Computed values

Task: estimate the r2SCAN+rVV10 result for hexagonal CdAg$_3$K$_2$ (P6$_3$/mmc, #194).
Answer: mean surface energy of the equilibrium shape 0.39 J/m², share of the equilibrium shape on its main form of face 56 %, flatness of the equilibrium shape 1, elongation of the equilibrium shape 1.2, sphericity of the equilibrium shape 0.93 and formation energy of a 5 nm particle 0.111 eV per atom

Q: What does r2SCAN give for cubic Sr$_2$C$_3$ (I-43d, #220)?
A: The mean surface energy of the equilibrium shape is 0.63 J/m², the flatness of the equilibrium shape is 1, the elongation of the equilibrium shape is 1, the sphericity of the equilibrium shape is 0.98 and the formation energy of a 5 nm particle is -0.007 eV per atom.

Q: What does r2SCAN give for orthorhombic PtSrO$_3$ (Pnma, #62)?
A: The mean surface energy of the equilibrium shape is 0.77 J/m², the share of the equilibrium shape on its main form of face is 61 %, the flatness of the equilibrium shape is 1.19, the elongation of the equilibrium shape is 2.9, the sphericity of the equilibrium shape is 0.79 and the formation energy of a 5 nm particle is -1.607 eV per atom.

Task: estimate the r2SCAN result for monoclinic V$_{17}$S$_{32}$ (C2/m, #12).
Answer: mean surface energy of the equilibrium shape 0.27 J/m², share of the equilibrium shape on its main form of face 41 %, flatness of the equilibrium shape 1.66, elongation of the equilibrium shape 1.14, sphericity of the equilibrium shape 0.84 and formation energy of a 5 nm particle -1.019 eV per atom

Task: estimate the r2SCAN+U result for cubic Ni$_3$TeO$_6$ (Ia-3, #206).
Answer: mean surface energy of the equilibrium shape 1.24 J/m², flatness of the equilibrium shape 1, elongation of the equilibrium shape 1, sphericity of the equilibrium shape 0.92 and formation energy of a 5 nm particle -1.121 eV per atom

Task: estimate the r2SCAN result for tetragonal SnPdPt$_2$ (P4/mmm, #123).
Answer: mean surface energy of the equilibrium shape 1.51 J/m², share of the equilibrium shape on its main form of face 41 %, flatness of the equilibrium shape 1.04, elongation of the equilibrium shape 1, sphericity of the equilibrium shape 0.95 and formation energy of a 5 nm particle -0.256 eV per atom

Q: What does r2SCAN give for Na2CaTaAs3 (Pnma)?
A: The mean surface energy of the equilibrium shape is 0.44 J/m², the share of the equilibrium shape on its main form of face is 44 %, the flatness of the equilibrium shape is 1.46, the elongation of the equilibrium shape is 1.74, the sphericity of the equilibrium shape is 0.83 and the formation energy of a 5 nm particle is -0.642 eV per atom.

Q: What does r2SCAN+rVV10 give for monoclinic ordered Cs$_{0.5}$Li$_{1.5}$Si$_2$O$_5$ (C2/m, #12)?
A: The mean surface energy of the equilibrium shape is 0.69 J/m², the share of the equilibrium shape on its main form of face is 59 %, the flatness of the equilibrium shape is 2.6, the elongation of the equilibrium shape is 1.09, the sphericity of the equilibrium shape is 0.75 and the formation energy of a 5 nm particle is -2.756 eV per atom.

Task: estimate the r2SCAN result for hexagonal Ta$_2$Hf$_7$C$_6$Te$_3$ (P6$_3$/mcm, #193) (remark: with most of the surface rearranged).
Answer: mean surface energy of the equilibrium shape 0.55 J/m², share of the equilibrium shape on its main form of face 75 %, flatness of the equilibrium shape 6.13, elongation of the equilibrium shape 1, sphericity of the equilibrium shape 0.57 and formation energy of a 5 nm particle -0.742 eV per atom

Task: estimate the r2SCAN result for rhombohedral CaRb$_3$IO$_6$ (R-3c, #167).
Answer: mean surface energy of the equilibrium shape 0.46 J/m², share of the equilibrium shape on its main form of face 77 %, flatness of the equilibrium shape 1, elongation of the equilibrium shape 3.03, sphericity of the equilibrium shape 0.80 and formation energy of a 5 nm particle -1.552 eV per atom

Q: What does r2SCAN+rVV10 give for tetragonal Ir$_8$Sr$_3$NaKSi$_8$ (I4mm, #107)?
A: The mean surface energy of the equilibrium shape is 0.57 J/m², the share of the equilibrium shape on its main form of face is 77 %, the flatness of the equilibrium shape is 6.54, the elongation of the equilibrium shape is 1, the sphericity of the equilibrium shape is 0.55 and the formation energy of a 5 nm particle is -0.662 eV per atom.

Q: What does r2SCAN+U give for monoclinic FeMn$_2$NaO$_6$ (C2/m, #12)?
A: The mean surface energy of the equilibrium shape is 0.71 J/m², the share of the equilibrium shape on its main form of face is 48 %, the flatness of the equilibrium shape is 2.52, the elongation of the equilibrium shape is 1.01, the sphericity of the equilibrium shape is 0.78 and the formation energy of a 5 nm particle is -1.773 eV per atom.

Task: estimate the PBEsol result for cubic In$_3$O$_4$ (Fd-3m, #227).
Answer: mean surface energy of the equilibrium shape 0.50 J/m², flatness of the equilibrium shape 1, elongation of the equilibrium shape 1 and formation energy of a 5 nm particle -1.425 eV per atom

Task: estimate the r2SCAN+U result for triclinic Mn$_3$Na$_2$O$_7$ (P-1, #2).
Answer: mean surface energy of the equilibrium shape 0.92 J/m², share of the equilibrium shape on its main form of face 32 %, flatness of the equilibrium shape 1.78, elongation of the equilibrium shape 1.06, sphericity of the equilibrium shape 0.86 and formation energy of a 5 nm particle -1.861 eV per atom

Q: What does r2SCAN give for monoclinic Zr$_4$N$_5$ (C2/m, #12)?
A: The mean surface energy of the equilibrium shape is 1.39 J/m², the share of the equilibrium shape on its main form of face is 41 %, the flatness of the equilibrium shape is 1.03, the elongation of the equilibrium shape is 1.09, the sphericity of the equilibrium shape is 0.87 and the formation energy of a 5 nm particle is -1.686 eV per atom.

Q: What does r2SCAN give for c-Zr3N4 (I-43d)?
A: The mean surface energy of the equilibrium shape is 2.00 J/m², the flatness of the equilibrium shape is 1, the elongation of the equilibrium shape is 1, the sphericity of the equilibrium shape is 0.98 and the formation energy of a 5 nm particle is -1.576 eV per atom.

Q: What does r2SCAN give for trigonal Hg$_4$Hf$_6$C$_5$ (P-3m1, #164)?
A: The mean surface energy of the equilibrium shape is 0.95 J/m², the share of the equilibrium shape on its main form of face is 57 %, the flatness of the equilibrium shape is 2.72, the elongation of the equilibrium shape is 1, the sphericity of the equilibrium shape is 0.73 and the formation energy of a 5 nm particle is -0.610 eV per atom.

Q: What does r2SCAN give for monoclinic TaLi$_2$RbSi$_4$O$_{12}$ (C2, #5)?
A: The mean surface energy of the equilibrium shape is 0.58 J/m² and the share of the equilibrium shape on its main form of face is 66 %.

Task: estimate the r2SCAN result for cubic Ta$_3$HfC$_4$ (Pm-3m, #221).
Answer: mean surface energy of the equilibrium shape 1.71 J/m², flatness of the equilibrium shape 1, elongation of the equilibrium shape 1 and formation energy of a 5 nm particle -0.619 eV per atom

Task: estimate the r2SCAN+rVV10 result for NiWTe4 (P21/m).
Answer: mean surface energy of the equilibrium shape 0.35 J/m², share of the equilibrium shape on its main form of face 58 %, flatness of the equilibrium shape 3.21, elongation of the equilibrium shape 1, sphericity of the equilibrium shape 0.74 and formation energy of a 5 nm particle -0.033 eV per atom

Q: What does r2SCAN+rVV10 give for CsY4Bi3Te2 (R-3m)?
A: The mean surface energy of the equilibrium shape is 0.54 J/m², the share of the equilibrium shape on its main form of face is 74 %, the flatness of the equilibrium shape is 1.38, the elongation of the equilibrium shape is 1, the sphericity of the equilibrium shape is 0.84 and the formation energy of a 5 nm particle is -1.184 eV per atom.

Task: estimate the r2SCAN+rVV10 result for NaHf8Cu4Si8P4Te2Se2Cl (I4/mmm).
Answer: mean surface energy of the equilibrium shape 0.43 J/m², share of the equilibrium shape on its main form of face 82 %, flatness of the equilibrium shape 8.6, elongation of the equilibrium shape 1 and sphericity of the equilibrium shape 0.48

Q: What does r2SCAN+rVV10 give for trigonal Ba$_3$Ge$_5$Si (P31m, #157)?
A: The mean surface energy of the equilibrium shape is 0.66 J/m², the share of the equilibrium shape on its main form of face is 32 %, the flatness of the equilibrium shape is 1, the elongation of the equilibrium shape is 1.4, the sphericity of the equilibrium shape is 0.94 and the formation energy of a 5 nm particle is -0.452 eV per atom.

Q: What does r2SCAN give for monoclinic ZnMnSb (P2$_1$/m, #11)?
A: The mean surface energy of the equilibrium shape is 0.65 J/m², the share of the equilibrium shape on its main form of face is 42 %, the flatness of the equilibrium shape is 1.4, the elongation of the equilibrium shape is 1.04, the sphericity of the equilibrium shape is 0.88 and the formation energy of a 5 nm particle is -0.022 eV per atom.